Task: estimate the r2SCAN-D4//ωB97X-D3(BJ) result for gaseous MoO2Cl2(OH2) (name: aquadichlorodioxomolybdenum) (remark: not checked against measurements).
Answer: vertical ionization energy 10.93 eV, first adiabatic ionization energy 10.29 eV, vertical electron affinity (VEA) 1.02 eV, adiabatic electron affinity (optimised anion fragmented but still loosely held together) 2.50 eV and anion vertical detachment energy (anion consists of loosely bound fragments) 3.17 eV

Q: What does r2SCAN-D4//ωB97X-D3(BJ) give for gaseous Al2Me6 (name: trimethylaluminium dimer) (remark: this method's mean absolute error is over its lab check's limit)?
A: The vertical ionization energy is 8.67 eV.